scandium monotelluride (space group No. 194)
functional: r2SCAN+rVV10
average volume per atom: 25 A^3/atom

eta-AuSn4 (space group No. 68)
functional: r2SCAN+rVV10
rigidity modulus: 13 GPa
Young's modulus E: 37 GPa
experiment: AuSn4 (Aea2): Young's modulus = 71.1 GPa (bulk specimen, resonance)

BaAl2HfO6 (space group P-1)
functional: r²SCAN
crystal density: 5.52 g/cc
energy relative to competing phases: 35 meV/atom
cohesion energy: 6.72 eV/atom

chalcopyrite magnesium silicon arsenide
functional: derived from a search for surface states (r2SCAN)
remark: may differ on a face or cut of like energy
bulk bandgap retention at the surface with a semilocal functional: 71 %

Cs2MgZrO4 (space group I-4)
functional: r²SCAN
average volume per atom: 20 A^3/atom

W2Co5Ni (space group Amm2)
functional: r²SCAN
total magnetic moment per atom: 0.0 μB per atom

Ca3CdF8 (space group No. 221)
functional: r²SCAN
total magnetic moment per atom: 0.0 μB per atom

CdSiN2 (space group Pna21)
functional: r²SCAN
B0: 190 GPa